We ran r²SCAN on F on O's site in amorphous In-Ga oxide (In:Ga = 3:1) (charge -1, as a fluoride ion, with two electrons trapped near it, with F bonded to Ga at 2.03 Å, In at 2.16 Å, In at 2.56 Å) (remark: a learned potential made the glass; in a larger cell the conduction band may take its electrons) and found that its highest defect-mode frequency in the harmonic, fixed-host approximation is 364 1/cm and its q_Bader of that F is -0.80 e.
We ran PBEsol with spin–orbit coupling + Landauer transport on the Σ9 (111)/(-1-15)[1-10] asymmetric tilt grain boundary in bcc Ta (remark: the same calculation in r2SCAN missed its lab check; may depend on the cell's size) and found that its AR is 1.03 fΩ m², its mean electron reflection probability for incidence from the (111) grain is 64.1 %, its mean electron reflection probability for incidence from the (-1-15) grain is 65.0 % and its ballistic Landauer conductance per unit area is 0.6297 ×10¹⁵ S/m².
When the jump of one host Mo atom into a neighboring Mo vacancy in Mo (space group Im-3m) (2.73 Å jump with fractional vector 0.5, 0.5, 0.5) is calculated with PBEsol + a wind-force scattering model (remark: the same calculation in r2SCAN missed its lab check; its sign is often wrong in transition metals), the wind effective valence times resistivity, K, with the current parallel to the atomic jump (negative sign for a wind force along the electron flow) is 68 μΩ-cm.
We ran r²SCAN with HSE06 band edges on C on Mg's site in MgO (space group Fm-3m) (remark: a further charge may be stable) and found that its highest stable defect charge state is 2 e and its lowest stable charge state q is -2 e.
When V_O–2H complex near the interface of a-HfO2 on a-InGaZn4O7 (0.6 Å into the amorphous InGaZn4O7 from interface 1) is calculated with r²SCAN (remark: one site in one model; one charge is only metastable; the glass itself may hold the carrier; the same calculation in HSE06 missed its lab check), the E_t − E_v (+2/0), a-InGaZn4O7 is 2.27 eV.
When interstitial C in AuAl2 (space group Fm-3m) (most stable site, C next to 4 Al and 1 Au, C taken from diamond) is calculated with RPBE on rescaled r²SCAN geometries (remark: not checked against measurements), the solution energy without ZPE correction is 3.09 eV.
We ran RPBE on Pd ad-cluster of 3 atoms on Ru(0001) (lowest form found, unreacted with the surface) (remark: the same calculation in r2SCAN+rVV10 missed its lab check) and found that its E_b = [n E_adatom/slab − E_cluster/slab − (n − 1) E_slab]/n is 0.13 eV, its single-atom removal energy, referenced to an isolated adatom on the surface is 0.26 eV and its average energy per atom needed to remove all atoms of the cluster from the surface to vacuum as free atoms is 3.20 eV.
We ran ωB97M-V/SMD//B3LYP-D4 on the aqueous cleavage of the Si-N bond of Si(NH2)2F-NHSiH3 (a cluster model of silicon nitride) by HF (3 further explicit waters, etchant at 1 mol/L, associative path) (remark: this method missed its lab check; in ωB97M-V/SMD it lies below a neighboring minimum, so is no barrier from that side) and found that its G(TS4) − G(separated reactants) for H transfer at 25 °C is -41.2 kJ mol⁻¹.
When B on Si's site next to N on Si's site in diamond cubic Si (space group Fd-3m) (charge -1, spin 1/2, about C3v symmetry, nucleus: Si with 4 Si at 2.36 Å, 5.59 Å from the atom with the most spin, mean of 3 alike) is calculated with r²SCAN on HSE06 geometries (remark: sensitive to the k-mesh; the isotropic part lacks core polarization), the isotropic part of the ²⁹Si hyperfine tensor is -27.3 MHz and the anisotropic part b of the silicon-29 hyperfine interaction (where A∥ = a + 2b) is -1.46 MHz.
When Bi on W's site in free-standing monolayer 2H-WSe2 is calculated with HSE (remark: r2SCAN+rVV10 and HSE06 give different structures; such sites, shapes and spins missed their lab check), the nearest-neighbor Bi–Se distance in charge state -1 is 2.75 Å and the Bader charge on Bi (q = -1) is 1.14 e.
We ran r²SCAN on a Zn atom (bonded to 4 O; 3.49 Å from the defect) at an O vacancy holding two H (charge 0; as two H on metals; the missing O was bonded to 1 In, 2 Ga and 1 Zn; nearest metals Ga at 1.8 Å, Ga at 2.1 Å, In at 2.1 Å, Zn at 2.6 Å and Zn at 3.6 Å) in amorphous In-Ga-Zn oxide (In:Ga:Zn = 1:2:1) (remark: not checked against measurements; a learned potential made the glass; with the core hole its sign may differ) and found that its ΔE_B(Zn 1s, initial state) with respect to the pristine-film Zn average is 0.37 eV and its Zn 1s binding energy shift in the initial-state approximation, relative to the same atom without the defect is 0.05 eV.
We ran harmonic transition-state theory on rev-vdW-DF2 on the reaction TiCl4* + SiI3* → TiCl3* + SiClI3* on Si-terminated C49-TiSi2(021) (axes a < c < b) (remark: this method missed its lab check on barriers; the surface itself rearranges; an adsorbate has partly split; close to its periodic image, so may depend on the cell's size; DFT didn't follow the whole path) and found that its common logarithm of the rate constant of the forward reaction in s⁻¹ per site, at 200 °C and unit coverages is 9.0, its common logarithm of the rate constant of the forward reaction in s⁻¹ per site, at 300 °C and unit coverages is 9.5 and its common logarithm of the rate constant of the forward reaction in s⁻¹ per site, at 400 °C and unit coverages is 9.8.